Q: What does r²SCAN give for a monoclinic Hg2Al2S5(100) slab [C2, No. 5] (remark: perhaps lowered by a distortion)?
A: The γ_surf is 0.44 J/m².

Q: What does r²SCAN give for the (0001) surface plane of rhombohedral Mg2NCl (magnesium nitride chloride) [R-3m, No. 166]?
A: The γ_surf is 0.43 J/m².

Task: estimate the r²SCAN result for a monoclinic V7Mn6Fe2(201) slab [P2/m, No. 10].
Answer: γ_surf 2.36 J/m²

Q: What does r²SCAN give for a cubic GdGa15As16(110) slab [I-43m, No. 217]?
A: The γ_surf is 0.68 J/m².

Q: What does GGA-PBEsol give for the (01-12) surface of Ti8C3N4 [R-3m]?
A: The γ_surf is 1.80 J/m².

Q: What does r²SCAN give for an orthorhombic Co2NiPt3(131) slab [Cmmm, No. 65]?
A: The γ_surf is 2.03 J/m².

Task: estimate the r²SCAN result for the (102) surface of CaPdAl6 [P4/mmm].
Answer: γ_surf 1.09 J/m²

Task: estimate the r²SCAN result for the (210) surface of Na2ZnF4 [Fd-3m].
Answer: γ_surf 0.65 J/m²

Q: What does r²SCAN give for a B2 HfNi(221) slab (non-spin-polarized)?
A: The γ_surf is 1.96 J/m².

Q: What does r²SCAN+rVV10 give for a zinc-blende indium bismuthide(100) slab?
A: The γ_surf is 0.49 J/m².

Task: estimate the r²SCAN+rVV10 result for the (10-11) surface of RhPd3Bi8 [R-3].
Answer: γ_surf 0.71 J/m²

Q: What does r²SCAN+rVV10 give for an orthorhombic CsRbCd2BrCl5(201) slab [Pmc2_1, No. 26]?
A: The γ_surf is 0.34 J/m².

Q: What does r²SCAN+rVV10 give for a triclinic Sb18IF53(111) slab [P1, No. 1]?
A: The γ_surf is 0.30 J/m².

Task: estimate the r²SCAN result for a triclinic YSc2Ge6SbTe12(10-1) slab [P-1, No. 2].
Answer: γ_surf 0.22 J/m²

Task: estimate the r²SCAN result for a monoclinic Ti2V2C3(001) slab [C2/m, No. 12].
Answer: γ_surf 2.54 J/m²

Q: What does r²SCAN+rVV10 give for the (0001) surface of MgWN2 [P63/mmc] (remark: may be polar)?
A: The γ_surf is 4.00 J/m².

Task: estimate the r²SCAN result for a rhombohedral Sc2CuAl3(02-21) slab [R-3m, No. 166].
Answer: γ_surf 1.52 J/m²

Task: estimate the r²SCAN result for a triclinic LaLuB2O6(11-1) slab [P-1, No. 2].
Answer: γ_surf 1.03 J/m²

Q: What does r²SCAN give for a tetragonal LaYCu2O2Se2(101) slab [P4mm, No. 99]?
A: The γ_surf is 0.82 J/m².

Q: What does r²SCAN give for a cubic ScMgPt2(111) slab [Fm-3m, No. 225]?
A: The γ_surf is 1.51 J/m².

Q: What does r²SCAN+rVV10 give for a tetragonal CuAlSi2P4(001) slab [I-4, No. 82] (remark: may be polar)?
A: The γ_surf is 1.38 J/m².

Task: estimate the r²SCAN result for a hexagonal LaAl3C3(20-21) slab [P6_3/mmc, No. 194].
Answer: γ_surf 1.45 J/m²

Task: estimate the r²SCAN result for the (11-22) surface of YBe2 [P6/mmm] (remark: perhaps lowered by a distortion).
Answer: γ_surf 1.28 J/m²

Q: What does r²SCAN+rVV10 give for a trigonal In3Se3S(0001) slab [P-3m1, No. 164]?
A: The γ_surf is 0.15 J/m².

Task: estimate the r²SCAN result for a hexagonal LuHgHf2N2(10-12) slab [P6_3/mmc, No. 194].
Answer: γ_surf 1.77 J/m²

Task: estimate the r²SCAN result for a hexagonal Mg3Mo4N8(11-22) slab [P6_3/mmc, No. 194].
Answer: γ_surf 1.93 J/m²

Task: estimate the r²SCAN result for a monoclinic Bi3GeVMoO12(11-1) slab [Cc, No. 9].
Answer: γ_surf 0.51 J/m²

Q: What does r²SCAN give for the (101) surface of Sr2CoAlO5 [Ima2] (remark: may be polar)?
A: The γ_surf is 1.20 J/m².

Task: estimate the r²SCAN result for a monoclinic LaYCoAlO6(012) slab [Pc, No. 7] (non-spin-polarized) (remark: may be polar).
Answer: γ_surf 1.77 J/m²

Task: estimate the r²SCAN result for an orthorhombic IrCuGa2(100) slab [Cmme, No. 67].
Answer: γ_surf 1.44 J/m²

Task: estimate the r²SCAN result for a cubic Mg4Ir6PtAs6(110) slab [Im-3m, No. 229].
Answer: γ_surf 1.03 J/m²

Q: What does r²SCAN+rVV10 give for a cubic KNa2BiTe3(111) slab [P2_13, No. 198] (remark: may be polar)?
A: The γ_surf is 0.38 J/m².